DFT results

Calculations on a Si atom (bonded to 4 O at 1.59 to 1.71 Å; 2.3 Å from the defect's centre; 1.5 Å into the amorphous SiO2 from the interface) at interstitial H (charge +1; 3.3 Å into the amorphous SiO2 from the interface) in a stack of m-HfO$_2$(001)/a-SiO$_2$ heterostructure with PBEsol ΔSCF on HSE06 geometries (remark: atoms' shifts narrowly missed their lab check; one small model of the interface; the frozen core made Si's shifts 12% too large in test molecules) yield a core-level Si 2p binding-energy shift (relative to the mean line inside the amorphous SiO2 without the defect) of 0.80 eV, an initial-state part of the Si 2p shift (relative to the mean line inside the amorphous SiO2 without the defect) of 1.09 eV and a final-state (screening) part of the Si 2p shift (relative to the mean line inside the amorphous SiO2 without the defect) of -0.29 eV.

Calculations on Pt on Si's site next to interstitial Li in diamond cubic Si (Fd-3m) (charge +1, atom: Si with 1 Pt at 2.36 Å, 3 Si at 2.38 Å and 1 Li at 2.68 Å, 2.4 Å from the defect) with HSE06 ΔSCF on r2SCAN geometries (remark: such values missed their lab check; the ground state's spin is unsure; one k-point can split like atoms by about 0.3 eV; the frozen core may make Si's shifts 10 to 20% too large) yield a core-level Si 2p binding-energy shift (relative to the perfect crystal) of 0.56 eV.

With r2SCAN ΔSCF on HSE06 geometries, we obtain for a Si atom (bonded to 3 O at 1.65 to 1.70 Å and 1 Si at 2.36 Å; 1.3 Å from the defect's centre; 1.5 Å into the amorphous SiO2 from the interface) at an O vacancy (charge -2; 0.4 Å into the amorphous SiO2 from the interface) in a stack of Si$_3$N$_4$ capped with SiO$_2$ (remark: atoms' shifts narrowly missed their lab check; one small model of the interface; the carrier is trapped on other atoms nearby; the frozen core made Si's shifts 12% too large in test molecules; includes this model's interface dipole) a core-level Si 2p binding-energy shift (relative to the mean line inside the amorphous Si3N4 without the defect) of -0.61 eV.

With r2SCAN ΔSCF on HSE06 geometries, we obtain for a Si atom (bonded to 3 Si at 2.37 to 2.44 Å; 3.2 Å from the defect's centre; 0.8 Å into the Si from the interface) at an O vacancy with added H (charge -1; 2.1 Å into the amorphous Si4O5N2 from the interface) in a stack of Si4O5N2 on Si(001) (remark: atoms' shifts narrowly missed their lab check; one small model of the interface; the frozen core made Si's shifts 12% too large in test molecules) a core-level Si 2p binding-energy shift (relative to the same atom without the defect) of -2.39 eV.

With r2SCAN ΔSCF on HSE06 geometries, we obtain for a Si atom (bonded to 2 O at 1.59 to 1.60 Å and 2 N at 1.65 to 1.83 Å; 2.8 Å from the defect's centre; 3.9 Å into the amorphous Si2N2O from the interface) at an O vacancy (charge +2; 2.8 Å into the amorphous Si2N2O from the interface) in a stack of (001)Si/Si$_2$N$_2$O structure (remark: atoms' shifts narrowly missed their lab check; one small model of the interface; the frozen core made Si's shifts 12% too large in test molecules) a core-level Si 2p binding-energy shift (relative to the same atom without the defect) of 1.00 eV.

With HSE06 ΔSCF, we obtain for a Si atom (bonded to 1 H at 1.49 Å, 2 Si at 2.35 to 2.36 Å and 1 Ge at 2.40 Å; bonded to the added H; 1.5 Å into the Si0.75Ge0.25 from the Si0.75Ge0.25/SiO2 interface at the channel's upper face) at a Si vacancy with added H (charge 0; spin moment 1 μB; 2.7 Å into the Si0.75Ge0.25 from the Si0.75Ge0.25/SiO2 interface at the channel's upper face) in a stack of HfO2/SiO2 on Si0.75Ge0.25(001) strained to Si (remark: atoms' shifts narrowly missed their lab check; one small model of the interface; the alloy is an ordered stand-in; the mean of any spin-split line; the frozen core made Si's shifts 12% too large in test molecules) a core-level Si 2p binding-energy shift (relative to the mean line inside the Si0.75Ge0.25 without the defect) of -0.10 eV.

With HSE06 ΔSCF, we obtain for a Si atom (bonded to 1 O at 1.60 Å and 3 Si at 2.33 to 2.53 Å; bonded to the added O; 0.5 Å into the Si from the interface) at a Si dangling bond (backed by three Si) with added O (charge -1; 0.1 Å into the amorphous HfO2 from the interface) in a stack of HfO2 on Si(001) (remark: atoms' shifts narrowly missed their lab check; one small model of the interface; the frozen core made Si's shifts 12% too large in test molecules) a core-level Si 2p binding-energy shift (relative to the same atom without the defect) of 0.35 eV.

With r2SCAN ΔSCF on HSE06 geometries, we obtain for a Si atom (bonded to 1 F at 1.57 Å and 3 O at 1.61 to 1.62 Å; bonded to the added F; 3.4 Å into the amorphous SiO2 from the interface) at a Si dangling bond (backed by three O) with added F (charge 0; 2.6 Å into the amorphous SiO2 from the interface) in a stack of SiO2 on Si(001) (model 4) (remark: atoms' shifts narrowly missed their lab check; one small model of the interface; the frozen core made Si's shifts 12% too large in test molecules) a core-level Si 2p binding-energy shift (relative to the same atom without the defect) of 0.95 eV.